With DFT (PBEsol), we obtain for monoclinic Co-Pd compound Co₄Pd₃ [C2/m, #12] (non-spin-polarized) a mean atomic volume of 12 Å³ per atom. Calculations on monoclinic Mg₄NiO₅ (magnesium nickel oxide) [C2/m, #12] (++− spin pattern) with WC yield a calculated VBM–CBM gap of 1.5 eV. With DFT (PBEsol), we obtain for orthorhombic Zr-Ti-V-Bi compound Zr₄Ti₂VBi [Amm2, #38] a density of states within about 0.2 eV of the Fermi energy of 1.293 states/eV per atom, a GH of 34.23 GPa, an E_Hill of 92.69 GPa, a Poisson's ratio (Hill) of 0.354, a speed of sound (longitudinal, polycrystalline) of 4.480 km s⁻¹ and a transverse wave speed cT in a polycrystalline solid of 2.129 km s⁻¹. With AM05, we obtain for monoclinic HgLi₂GeS₃Se [Cm, #8] an average electron effective mass of 0.20 m0. Calculations on monoclinic Ga₂S₃ (gallium sulfide) [Cm, #8] with HSE06 hybrid DFT yield a calculated lowest direct bandgap of 2.610 eV. Measurements on Ga2S3 (Cc) find a band gap of 2.8 eV. Calculations on tetragonal Co-Pt compound Co₈Pt [I4/mmm, #139] with MACE-MPA-0 (machine-learned potential) yield a GH of 110.7 GPa, an E_Hill of 282.4 GPa, a single-crystal elastic constant C11 of 378.6 GPa, a single-crystal elastic constant C12 of 93.93 GPa, a single-crystal elastic constant C13 of 157.7 GPa and a single-crystal elastic constant C33 of 306.6 GPa. With PET-OMat-S (machine-learned potential), we obtain for tetragonal Sc-Ti-Co compound ScTiCo₂ [P4/mmm, #123] a B0 of 130 GPa. With HSE06 hybrid DFT, we obtain for trigonal Ni-Sn compound NiSn₄ [P3₁21, #152] a mean atomic volume of 23 Å³ per atom.